Computed values

crystal	functional	remark	enthalpy of formation [eV/atom]	lab value
bixbyite In$_{2}$O$_{3}$	PBEsol+D3	doubtful: it includes the strain energy of another functional's geometry	-1.71	formation enthalpy = -925.79 kJ/mol (cubic, 298.15 K)